Within hybrid DFT (HSE06), an O vacancy near the interface in HfO2/SiO2/Si(110) (site bound to 2 Si in amorphous SiO2, 1.2 Å from interface 1, where SiO2 meets the upper (110) face of silicon) (remark: one site in one model; the defect moves or rebonds away from this site; not converged with the cell's size; this method missed its lab check) is found to have a defect effective U parameter centered on charge state +1 of -1.26 eV and a defect effective U parameter centered on charge state 0 of 2.66 eV.
The reaction Ge2H5* → GeH2* + GeH3* (decomposition of an adsorbed fragment; the group's GeH3 moves to a surface Si atom that is three or more bonds from its site, and its Ge atom bonds to a surface Ge atom that is two bonds from its site) at the two atoms of one dimer (Si-Ge2H5 and Si-H) on otherwise clean Si0.5Ge0.5(001)-2×1, strained to the lattice of Si (−2.0%) (2.36 nm² cell) was studied in r2SCAN+rVV10 (remark: a bare dimer is flat rather than buckled in some state; a state with two lone dangling bonds may have a lower, spin-polarized form; its electronic state is in doubt; one random arrangement of the alloy; other bonds change too; the surface rearranged as it relaxed), where its zero-point correction to ΔE_rxn equals -0.02 eV.
Within DD-RSH-CAM, Pt on Y's site in YAl3N4 (space group Cm) (an ordered alloy) is found to have a shortest Pt–N bond length, q = +3 of 1.86 Å, an off-center distance of the Pt dopant, charge state +3 of 0.09 Å, a shortest Pt–N bond length, q = +2 of 1.92 Å, an off-center distance of the Pt dopant, charge state +2 of 0.06 Å, a shortest Pt–N bond length, q = +1 of 1.98 Å and an off-center distance of the Pt dopant, charge state +1 of 0.09 Å.
The reaction Y-O + H2 → Y-H + H-O of one molecule with one Y-O bond in a-Y2O3 (one bond chosen for a low-lying TS, d(Y–O) = 2.32 Å, ∠Y–O–Y = 96° and 131° from this bond, 6 O on the attacked Y, 3 Y on the leaving O) was studied in PBE0-D3(BJ) on r2SCAN+rVV10 geometries (remark: barely checked against measurements; a learned potential made the glass; other bonds change too; probably about 0.2 eV too low, to judge by coupled cluster on molecules; the search is unsure in glasses with a metal; includes the molecule's move from another atom, where it may react more easily), where its transition-state energy above the molecule's lowest state beside the bond equals 0.08 eV.
the 6-cation-layer unsupported (101) slab of anatase TiO2 (space group I41/amd) (2×1 cell, bare, 2 Lu and 1 V_O per 39 Å² cell with Lu substituted for Ti, dopants in the outermost cation layer) was studied in LDA on r2SCAN+rVV10 geometries (remark: not checked against measurements), where its solution energy (taking up bixbyite Lu2O3 and giving off rutile TiO2) equals 0.979 eV per Lu and its doping-induced change in the vacuum level difference (dopant-side surface minus opposite surface) equals -1.01 eV.
The reaction O-Si(SiCl3)Cl2* + OH → O-Si(SiCl3)Cl(OH)* + Cl (ligand's substitution by a radical; following O-H* + Si2Cl6 → O-Si(SiCl3)Cl2* + HCl; the grafted Si is bonded to one O of the surface; SiCl3 = trichlorosilyl) on hydroxylated α-cristobalite SiO2(101) (single silanols, 4.9 OH/nm²) (1.63 nm² surface cell) was studied in transition-state theory on HSE06-D3(BJ)//r2SCAN+rVV10 with a CCSD(T) cluster correction (remark: not checked against measurements; a barrierless path may exist), where its log10 reaction rate (s⁻¹ per free site, from the gas, 1 Torr, 100 °C) equals 0.6, its log10 reaction rate (s⁻¹ per free site, from the gas, 1 Torr, 200 °C) equals 1.1, its log10 reaction rate (s⁻¹ per free site, from the gas, 1 Torr, 300 °C) equals 1.4 and its log10 reaction rate (s⁻¹ per free site, from the gas, 1 Torr, 400 °C) equals 1.6.
Within r2SCAN molecular dynamics, one impact of a neutral 25 eV Ar atom on Br-terminated Si(100)-(2×1) (one Br per dimer atom) (0° incidence, targeted 0.1 Å from the center of the widest gap between the uppermost atoms, passing 1.90 Å from Si at −1.2 Å and 0.15 Å from Si at −2.5 Å relative to the top, 0 K slab) (remark: the slab is thin for this impact; one trajectory, not a mean) is found to have a maximum depth d_max of Ar below the topmost host atom (negative above it) of 4.20 Å.
the reaction Si3H8* + I* → SiH3SiH2SiH2* + HI* on Si-terminated NbSi2(10-12) precovered with 5.2 I per nm² (1.53 nm² cell) was studied in RPBE//rev-vdW-DF2 (remark: not checked against measurements; an adsorbed state may be short-lived; the layer rearranges into a higher form than its reference, and a lower one may exist), where its reaction energy at infinite separation of the adsorbed species equals 0.42 eV.
Within ωB97X-D3(BJ), the pre-reactive complex of the gas-phase protonolysis reaction AlH(CH3)2 + (CH3)3CNH2 -> AlH((CH3)3CNH)(CH3) + CH4 (singlet state) is found to have a distance between the Al and C atoms whose bond is broken in the reaction of 1.98 Å, a Mayer bond order for the aluminum–carbon bond that undergoes cleavage in the reaction of 1.02, a distance between the H and N atoms whose bond is broken in the reaction of 1.02 Å, a Mayer bond order for the hydrogen–nitrogen bond that undergoes cleavage in the reaction of 0.95, an Al–N separation for the bond created by the reaction of 2.07 Å and an Al-N Mayer bond order (bond formed by the reaction) of 0.49.
An ordered monolayer of the thiol C6HF5S (R-SH → RS* + H*, R = pentafluorophenyl, H* on a surface anion) on clean monoclinic HfO2(001) (areal density 2.53 nm⁻², 2-molecule supercell) was studied in BEEF-vdW on rev-vdW-DF2 geometries (remark: not checked against measurements; the surface may rebuild to a lower form; includes a rearrangement of the surface), where its average reaction energy per adsorbate (uncoated surface and gas as reference, negative = favourable) equals -1.56 eV.
HF-mediated Si–Ge bond scission in the SiGe model cluster Si(GeH3)(OH)F-GeH3 in water (plus 3 explicit H2O, etchant conc. 1 M, proceeding associatively) was studied in ωB97M-V/C-PCM//B3LYP-D4 (remark: this method missed its lab check; ωB97M-V's barriers for Ge and SiGe are far above those from measured etch rates), where its Δ‡G at 25 °C (greatest increase from the reactants or any preceding local minimum) equals 64.5 kJ mol⁻¹ and its log10 of the per-bond transition state theory rate in s⁻¹ at 25 °C in 1 M etchant equals 1.5.
An H atom (neighbours In at 1.88 Å (which has 5 O), In at 1.95 Å (4 O); nearest O at 2.84 and 2.85 Å) at an O vacancy holding one H (charge +1; as H on metal; the missing O was bonded to 2 In and 1 Ga; nearest metals In at 1.9 Å, In at 2.1 Å, Ga at 2.8 Å, Zn at 3.3 Å and Ga at 3.4 Å) in amorphous oxide with a metal composition of In:Ga:Zn = 1:3:2 was studied in HSE06 on r2SCAN geometries (remark: such values missed their lab check, which had only other elements; a learned potential made the glass), where its C_Q (e²qQ/h) of ²H equals 0.067 MHz and its asymmetry parameter η of the electric field gradient tensor equals 0.15.
Within DD-RSH-CAM, a Br_O center in HfZrO4 (space group P21) (ordered alloy, substitution at a 2a site surrounded by 2 zirconium, 1 hafnium and 1 oxygen atoms, on average 2.21 Å away) (remark: the carriers may be the host's own; a further charge may be stable; this method missed its lab check) is found to have an upper limit of the stable charge-state range of 1 e and a lowest stable charge state q of -1 e.
A surface Zn atom (bonded to 4 O; 2.6 Å below the adsorbate-free surface's top heavy atom) beside intact adsorbed HF on a-InGaZnO4 with OH coverage of 6.9 nm⁻² (coverage = 0.86/nm2) was studied in r2SCAN ΔSCF on r2SCAN+rVV10 geometries (remark: its lab check passed, but had no case like this; one small patch, and a learned potential made the glass; the surface is metastable, as it has a lower form; its calibration, in a metal, may not carry over; at best metastable, as a reacted form is lower; a bond of the surface opens), where its Zn 2p3/2 BE (vs. E_vac of the adsorbate-free surface, one-point calibration to experiment) equals 1026.03 eV.
Within ωB97M-V//ωB97X-D3(BJ), vapor-phase GeH2 insertion into a bond of SiH(CH3)3 producing CH3Si(CH3)2GeH3 (remark: this method missed its lab check on activation energies; a lower saddle may exist) is found to have an activation enthalpy ΔH‡ at 298 K for the singlet pathway from isolated reactants of -27.0 kJ mol⁻¹.
A vanadium-on-Si substitution in sinoite (Si2N2O) (total magnetization (μB): 1 for q = 0, 2 for q = -1) was studied in r2SCAN + one-dimensional multiphonon theory with HSE06 coupling (remark: other routes probably dominate; such values missed their lab check badly, and real capture can be far faster), where its electron capture cross-section σ_n at 300 K via direct multiphonon emission, defect charge q = 0 before capture equals 1.8e-21 cm² and its hole capture cross section by direct multiphonon emission at 300 K for the defect in charge state -1 equals 2.8e-21 cm².